According to r2SCAN+D3(BJ), GaAl3P2NAs (Pm) has an energy relative to the composition-weighted average of GaAl3N3As and GaAl3P3As in their Pm forms of 113.9 meV per atom.